Aluminum-site calcium next to the hydrogen interstitial in sapphire (Al2O3) (charge +2, C1 symmetry, local vibrational mode: the highest of 2, mainly a stretch of O-H) was studied in r2SCAN, where its proportion of the vibrational mode's kinetic energy localised on the hydrogen of the defect equals 0.94, its mode kinetic energy fraction on O at 0.99 Å from the defect's H equals 0.06 and its tilt of the defect H atom's oscillation direction away from the c-axis equals 39 degrees. the gas-phase reaction Ge(NCO)4 → Ge(NCO)3 + NCO was studied in PBE0-D3(BJ), where its length of the Ge-N bond to the dissociating ligand before dissociation equals 1.796 Å, its total Wiberg-Mayer bond order to the leaving ligand equals 0.79, its relaxed force constant of the breaking bond equals 343 N/m, its net charge on the dissociating ligand in the undissociated reactant from Bader analysis equals -0.60 e and its electronic dissociation energy to unrelaxed fragments equals 419 kJ/mol. the transition state for the gas-phase ligand-exchange reaction In(CH3)3 + BCl3 → In(CH3)2Cl + BCl2CH3 (reaction path with spin multiplicity 1) was studied in ωB97X-D3(BJ), where its d(B–C) of the forming bond equals 2.44 Å and its Mayer bond order between the bond-forming B and C atoms equals 0.28. The open step edge parallel to [1-100] between (0001) terraces of Co (P63/mmc) (vicinal (11-24), 2.5 Å terraces, step height 1 ML, no reconstruction, avg. of 2 alternating steps) was studied in PBEsol (remark: the same calculation in r2SCAN+rVV10 missed its lab check), where its formation energy per step-edge period equals 945 meV and its formation energy per unit length of step edge equals 222.4 meV/Å. Within HSE06, nitrogen-site hydrogen in BN (F-43m) (q = +2) (remark: from a small supercell, whose images affect the defect strongly; rough, as a distortion around the defect is nearly unstable) is found to have a k_stretch(H–B) for the nearest B of -2.3 eV/Å² and a k_stretch(H–B) for the 2nd–4th closest B atoms to H of -3.2 eV/Å². Within rev-vdW-DF2//r2SCAN+rVV10, the reaction Ru(C6H6)(chd) → Ru(C6H6)* + chd (Ru(C6H6)(chd) = (benzene)(1,3-cyclohexadiene)ruthenium) at a full inhibitor layer of acetic acid (bound by AcOH + NH2* → C2H3O2* + NH3; 4.3 per nm²) on amorphous Si3N4 with 4.3 NH2 and 4.3 NH per 100 Å² of surface (1.16 nm² surface unit cell) (remark: not checked against measurements; its edge-sharing tetrahedra may be unusually reactive; one patch of a glass that a learned potential made; the slab has a lower form) is found to have a reaction energy from the separated reactants to the separated products of 2.47 eV. Within r2SCAN, an In atom (with a share of the trapped electrons; neighbours O at 2.09, 2.16, 2.29 and 2.58 Å; nearest metal In at 2.76 Å; 2.74 Å from the defect) at an O vacancy holding one H (charge -1; as H on metal; the missing O was bonded to 1 In and 2 Zn; nearest metals Zn at 1.9 Å, Zn at 2.2 Å, In at 2.4 Å, In at 2.8 Å and Zn at 3.1 Å) in amorphous 2:1:3 indium-gallium-zinc oxide (remark: a learned potential made the glass; it may ionize in a larger cell; metals trap two of the electrons, and in HSE06 such forms are almost never as stable as charge +1) is found to have a s-electron gain inside the atomic sphere vs. the same atom with no defect of 0.19. Within HSE06, rock-salt YBi (Fm-3m) (r2SCAN structure) (remark: without dispersion, so weakly bound layers or chains may lie too far apart) is found to have an average Fermi velocity of 7.48 ×10⁵ m/s.